Calculated properties

crystal	case	functional	remark	adsorption energy before reaction (negative if bound) [eV]	reaction energy from separated reactants to separated products [eV]	energy change from the separated reactants to the separated products, at the energetically preferred site found [eV]	reaction energy ΔE, separated reactants → adsorbed products (before desorption) [eV]	energy required to desorb the gaseous product [eV]
hydroxylated α-cristobalite SiO2(101) with 4.9 single silanols per nm²	reaction O-VOCl2* + NH3 → O-VOCl(NH2)* + HCl (co-reactant's ligand exchange; following O-H* + VOCl3 → O-VOCl2* + HCl; the grafted V is bonded to one O of the surface), 1.63 nm² cell	ωB97M-V//r²SCAN+rVV10	not checked against measurements	-0.86	0.46	0.31	0.03	0.43